{"formula": "In2 N1 Ni6", "sg": "Fm-3m", "case": "(111) slab, 4.3 Å thick film", "xc": "DFT-PBEsol", "E_vac − EF [eV]": 4.9}
{"formula": "GdCu2Ge2", "sg": "I4/mmm", "case": "(100) surface, 4.0 Å film", "xc": "DFT-HSE06", "E_vac − EF [eV]": 4.3}
{"formula": "Nb2 Ru3 Ti1", "sg": "P4/mmm", "case": "(101) slab, 11.6 Å thick film", "xc": "DFT-HSE06", "E_vac − EF [eV]": 4.1}
{"formula": "Ca1 In2 Ni2", "sg": "C2/m", "case": "(010) slab, 6.0 Å thick film", "xc": "r2SCAN+rVV10", "E_vac − EF [eV]": 3.8}
{"formula": "Au1 Ba2 Ge1 Ir1", "sg": "P4/nmm", "case": "(110) slab, 4.3 Å thick film", "xc": "DFT-PBEsol", "remark": "doubtful", "E_vac − EF [eV]": 3.0}
{"formula": "Pd1 Se6 W1 Zr1", "case": "two-dimensional structure", "xc": "N12-SX", "remark": "doubtful", "E_vac − EF [eV]": 5.6}
{"formula": "CsCl-type SmTl", "case": "(110) slab, 5.5 Å thick film", "xc": "PBEsol+SOC", "E_vac − EF [eV]": 3.0}
{"formula": "ZrPtSi", "sg": "P-62m", "case": "(10-10) surface, 15.1 Å film", "xc": "DFT-r2SCAN", "E_vac − EF [eV]": 4.5}
{"formula": "Ag1 Ca1 Pd1 Zn1", "sg": "R3m", "case": "(11-20) slab, 8.8 Å thick film", "xc": "DFT-PBEsol", "E_vac − EF [eV]": 3.9}
{"formula": "As2 Zr3", "sg": "Pnma", "case": "(100) slab, 10.5 Å thick film", "xc": "DFT-PBEsol", "E_vac − EF [eV]": 3.8}
{"formula": "C2 Hf1 S2 Sc3", "sg": "P3m1", "case": "(11-20) slab, 6.8 Å thick film", "xc": "DFT-HSE06", "E_vac − EF [eV]": 3.0}
{"formula": "MAX-phase Ti2GaN", "case": "(10-10) slab, 7.7 Å thick film", "xc": "DFT-PBEsol", "E_vac − EF [eV]": 4.0}